{"compound": "ThRu2Ga2", "space_group": "I4/mmm", "method": "PET-OMat-S (machine-learned potential)", "formation energy from the elements [eV/atom]": -0.48}
{"compound": "BaCaRu2O6", "space_group": "P4/mmm", "method": "PBE", "crystallographic density D_x [g cm⁻³]": 6.252, "mean nearest-neighbour distance [Å]": 2.138, "cell length a [Å]": 3.987, "lattice parameter c [Å]": 7.948, "mean bond length between the Ru site and its 6 nearest neighbours [Å]": 1.993}
{"compound": "Tm2Fe17C3", "space_group": "R-3m", "method": "PBE", "cell length a [Å]": 8.567, "lattice parameter c [Å]": 12.49}
{"compound": "Cu2Mn2AsSb", "space_group": "P4mm", "method": "PET-OMat-S (machine-learned potential)", "lowest zone-center optical phonon frequency (negative if imaginary) [cm-1]": 58.53}
{"compound": "Ru2CoPtAl4", "space_group": "Cmmm", "method": "r²SCAN", "V/N [Å3/atom]": 13.1}
{"compound": "InGa4PSb4", "space_group": "R3m", "system": "biaxial ε_∥ = +3%, (10-10) plane", "method": "PET-OMat-S (machine-learned potential)", "strain energy per atom [meV atom⁻¹]": 13.95, "average in-plane stress (σ_xx + σ_yy)/2 (tensile > 0) [GPa]": 2.435}
{"compound": "Hf5C4N", "space_group": "R-3m", "system": "biaxial ε_∥ = +1.2%, (0001) plane", "method": "PBEsol", "theoretical bandgap energy [eV]": 0.00}
{"compound": "Sb2STe2", "system": "2D sheet, +1.5% in-plane biaxial strain", "method": "PBE+D3", "remark": "without LO-TO splitting", "top zone-centre optical mode [cm-1]": 214}
{"compound": "KBiHf2O6", "space_group": "Amm2", "system": "10 GPa", "method": "PBEsol", "V/N [Å3/atom]": 13.1}
{"compound": "CdTiN2", "space_group": "R-3m", "method": "GLLB-SC", "electron effective mass [m_0]": 1.21}
{"compound": "Mg2HgSeTe2", "space_group": "I-4m2", "method": "PBEsol+D3", "bulk modulus B [GPa]": 43}
{"compound": "ordered W0.5Mo0.5S2", "system": "2D sheet", "method": "HSE06", "theoretical bandgap energy [eV]": 2.21}
{"compound": "In2Bi", "space_group": "P6/mmm", "method": "LDA", "Fermi-surface average of v_F [10⁵ m/s]": 9.110}
{"compound": "Sc2GeSb2Se7", "space_group": "P-3m1", "system": "-0.75% biaxial strain in the (0001) plane", "method": "rev-vdW-DF2", "remark": "doubtful", "directional harmonic mean hole mass ⟨1/m_h*⟩⁻¹ [m_0]": 0.594}
{"compound": "Mg6WSO12", "space_group": "R-3", "method": "HSE06@PBE", "theoretical bandgap energy [eV]": 5.01}
{"compound": "Be12Pt", "space_group": "I4/mmm", "system": "+2.25% uniaxial deformation along [001]", "method": "AM05", "V/N [Å3/atom]": 8.5}
{"compound": "PNb2VO10", "space_group": "Pm", "method": "LAK", "remark": "doubtful: it includes the strain energy of another functional's geometry", "formation energy from the elements [eV/atom]": -2.51}
{"compound": "TiV2Si2C5", "space_group": "R3m", "method": "vdW-DF2", "DOS within ~0.2 eV of E_F [states/eV per atom]": 0.530}
{"compound": "Na2FeO3", "space_group": "Cmc21", "method": "vdW-DF2", "theoretical smallest direct gap [eV]": 0.425}
{"compound": "ordered CoGe0.5Si0.5", "space_group": "P21", "method": "PBE", "cell length a [Å]": 4.527, "lattice parameter b [Å]": 4.529, "lattice parameter c [Å]": 4.543, "crystallographic density D_x [g cm⁻³]": 7.794, "mean nearest-neighbour distance [Å]": 2.339, "conventional unit cell angle β [°]": 90.62}
{"compound": "MgPbSe2", "space_group": "R-3m", "method": "PET-OMAD-S (machine-learned potential)", "formation energy from the elements [eV/atom]": -0.87}
{"compound": "Fe3Au3O8", "space_group": "R32", "system": "biaxial ε_∥ = -2%, (0001) plane", "method": "PBE", "strain perpendicular to the (0001) plane [%]": 2.656}
{"compound": "TiMoSe3Te", "space_group": "P3m1", "system": "on the lattice of WMoSe3Te", "method": "PBE+D3(BJ)", "DOS within ~0.2 eV of E_F [states/eV per atom]": 0.349}
{"compound": "CdHgZn2S4", "space_group": "Cm", "system": "biaxial ε_∥ = -3%, (100) plane", "method": "PET-MAD-S 1.6 (machine-learned potential)", "strain energy per atom [meV atom⁻¹]": 13.44, "average in-plane stress (σ_xx + σ_yy)/2 (tensile > 0) [GPa]": -3.306}
{"compound": "Ta2CrN3", "space_group": "P-62m", "method": "LDA", "remark": "doubtful: it includes the strain energy of another functional's geometry", "formation energy from the elements [eV/atom]": -1.36}
{"compound": "Sr2HfTiO6", "space_group": "P4/mmm", "system": "biaxial ε_∥ = -0.8%, (001) plane", "method": "PBEsol", "cell length a [Å]": 5.595, "lattice parameter c [Å]": 4.035, "crystallographic density D_x [g cm⁻³]": 6.542, "mean nearest-neighbour distance [Å]": 2.127, "shortest center-to-vertex distance in the Ti coordination polyhedron [Å]": 1.924, "maximum distance from Ti to its first-shell neighbors [Å]": 2.017}
{"compound": "Td-WTe2", "method": "PBE+D3(BJ)", "V/N [Å3/atom]": 24.7}
{"compound": "Hg4Ga4SSe7", "space_group": "P3m1", "method": "r2SCAN+D3(BJ)", "formation energy from the elements [eV/atom]": -0.22}
{"compound": "Sr2ZrRuO6", "space_group": "P4/mbm", "method": "optB88-vdW", "theoretical bandgap energy [eV]": 0.00}
{"compound": "ordered WSe1.5S0.5", "system": "2D sheet", "method": "WC", "CBM depth below vacuum [eV]": 3.70}
{"compound": "GaAlAsSb", "space_group": "R3m", "system": "biaxial ε_∥ = +3%, (0001) plane", "method": "PET-MAD-S 1.6 (machine-learned potential)", "V/N [Å3/atom]": 27.0}
{"compound": "HfTe2", "space_group": "P-3m1", "system": "on the lattice of PdTe2", "method": "PBE+D3(BJ)", "DOS within ~0.2 eV of E_F [states/eV per atom]": 0.406, "Fermi-surface average of v_F [10⁵ m/s]": 5.004}